Simulation summary

Within PBE, the ordered Zr0.5Ti0.5Si (110) surface in Pmn21 (9.7 Å film) is found to have a density of states within about 0.2 eV of the Fermi level of 0.550 states/eV per atom.

MgZnCd2O4 in Amm2 was studied in PBEsol, where its longitudinal speed of sound in a polycrystal equals 5.203 km/s, its transverse speed of sound in a polycrystal equals 2.167 km/s and its elastic Debye temperature equals 303.5 K.

the HfWO4 (010) surface in Cmmm (10.4 Å film) was studied in LDA, where its density of states within about 0.2 eV of the Fermi level equals 0.662 states/eV per atom.

A Ga substitutional on Al (GaAl) in beta-AlNi (1 in 16) was studied in AM05 (remark: doubtful: it includes the strain energy of another functional's geometry), where its substitution energy equals 0.46 eV.

Within LAK, ZrGeSb in P4/nmm is found to have a density of states within about 0.4 eV of the Fermi level of 0.321 states/eV per atom.

Within rev-vdW-DF2, a sheet of WTe2 in Pmn21 (2 layers) is found to have a density of states within about 0.2 eV of the Fermi level of 0.183 states/eV per atom.

Within PET-MAD-S 1.6 (machine-learned potential), zinc blende hafnium carbide is found to have a volume of 15.9 Å³ per atom.

A (110)-oriented film of potassium chloride (about 11 Å thick, with Ag for the outermost K) was studied in PBE0@PBE, where its electron affinity equals 4.00 eV.